We ran B3LYP on InAl3As4 in P-43m (+1.5% uniaxial strain along [001]) and found that its calculated lowest direct band-gap energy E_dir is 2.333 eV.